Calculated properties

A surface Ru atom (bonded to 9 Ru, and to S of the adsorbate; level with the adsorbate-free surface's top heavy atom; one of 2 alike) beside reacted BuSH (split into C4H9S (on Ru) and H (on Ru)) on bare Ru(0001) (coverage 0.99 per nm²) was studied in r2SCAN ΔSCF on r2SCAN+rVV10 geometries (remark: its lab check passed, but had no case like this; other products may be lower), where its EB(Ru 3d5/2) (EF = 0, calibrated to one experimental line) equals 279.71 eV, its binding energy offset of the ruthenium 3d5/2 photoemission peak from the substrate's own peak equals -0.28 eV, its Ru 3d5/2 CLS in the initial-state approximation, relative to the substrate peak equals -0.25 eV and its final-state term of ΔEB(Ru 3d5/2) relative to the substrate peak equals -0.03 eV.
Within PBEsol ΔSCF on r2SCAN+rVV10 geometries, a surface Ru atom (bonded to H, 6 Al and 4 Ru, and to Si of the adsorbate; 0.1 Å above the adsorbate-free surface's top heavy atom; one of 2 alike) beside reacted SiH3(NEt2) (split into C4H11NSi (on Al and Ru) and 2 × H (on Ru)) on clean RuAl(110) (1.00 nm⁻² coverage) (remark: its lab check passed, but had no case like this; its calibration, in a metal, may not carry over; other products may be lower) is found to have an EB(Ru 3d5/2) (EF = 0, calibrated to one experimental line) of 278.93 eV.